Simulation summary

B2 FeCo (Pm-3m), (110) surface, 9.9 Å film | vdW-DF-cx (remark: doubtful: it includes the strain energy of another functional's geometry) | surface formation energy: 2.8 J m⁻²
ordered TiS1.5Se0.5 (P3m1), neutral V_S (site 1 of 3), 24-atom cell | r2SCAN (remark: doubtful) | density of states N(E) averaged over approximately EF ± 0.4 eV: 0.423 states/eV per atom
1T-TaS2, freestanding sheet, 4 layers | PBE+D3(BJ) | cleavage energy: 0.6 J m⁻²
Ba2TiPbO6 (Fm-3m) | PBEsol | a-axis length: 8.241 Å